Computed values

compound	space group	functional	V/N [Å3/atom]
CdV₂O₅Cl₂	P2₁/m	r²SCAN+rVV10	16.8